We ran PET-OMat-S (machine-learned potential) on In2B2N2AsP in Pm and found that its excess enthalpy over a mechanical mixture of P3m1 InBNP and P3m1 InBNAs is 0.023 meV per atom.